First-principles data

Compound  Symmetry  Method  Remark  Energy relative to the composition-weighted average of BaCa4Te5 and BaCa4Se5 in their C2/m forms [meV atom⁻¹]
BaCa4TeSe4  C2/m  r2SCAN+SOC  doubtful: it includes the strain energy of another functional's geometry  8.981
BaCa4Te2Se3  Cm  DFT-LDA  doubtful: it includes the strain energy of another functional's geometry  20.98